Calculated properties

When trigonal C2 Si1 Zr1 in P3m1 is calculated with DFT-HSE06, the calculated min. direct gap is 1.514 eV.
Measurements on unstrained Pt (fcc, Fm-3m) find a resistivity of 11 μΩ cm. We ran DFT-r2SCAN on Pt (uniaxial ε_[110] = +4.5%, ε⊥ = 0) and found that its electrical resistivity at 300 K is 14 uOhm cm.